According to r2SCAN+rVV10, BaGdAuSe3 (Cmcm, orthorhombic) has a largest local spin moment inside an integration sphere of 6.98 Bohr magnetons and an energy of the most stable non-altermagnetic spin configuration with respect to the most stable altermagnetic one of -0.3 meV per magnetic atom.